Computed values

With HSE06@PBE, we obtain for the (100) surface of Li3AgCl3Br in I4mm (10.3 Å film) an electron affinity of 2.84 eV.